First-principles data

LaPb2TaO6 (R-3), R-3 order with 64% unlike pairs | DFT (PBE) | ΔEf: -2.31 eV/atom
Sn2Bi2Au3Pt (P3m1, no. 156) | DFT (PBE) | DOS at the Fermi level: 0.440 states/eV per atom